initially clean Cu(111) with 1.5 S atoms added per nm², recoil ejection of CuS from the surface, single trajectory, E_recoil = 9.019 eV, whole-group kick of CuS (shared ligands counted) outward along the surface normal, 9 Cu-Cu + 2 S-Cu anchoring bonds, Cu depth 1.60 Å below the highest atom, 0.66 nm² cell at 0 K / r2SCAN molecular dynamics / CuS center-of-mass kinetic energy along the surface normal at 13.61 fs: 7.99 eV / CuS center-of-mass kinetic energy along the surface normal at 26.54 fs: 6.61 eV / CuS center-of-mass kinetic energy along the surface normal at 39.99 fs: 5.34 eV / CuS center-of-mass kinetic energy along the surface normal at 57.45 fs: 4.02 eV / CuS center-of-mass kinetic energy along the surface normal at 74.33 fs: 3.14 eV / CuS center-of-mass kinetic energy along the surface normal at 95.02 fs: 2.46 eV